Computed values

H_i near the interfaces of HfO2 with a SiO2 interlayer on Si(110), Δz = 0.6 Å into Si from interface 1 (top (110) face, Si against SiO2), 1 Si bonded in the +1 state, 1 Si in the -1 state | HSE (remark: one site in one model; shallow levels aren't counted; its depth differs with its charge) | stable charge with the Fermi level at the VBM of Si: 1 e | stable charge with the Fermi level at the CBM of Si: -1 e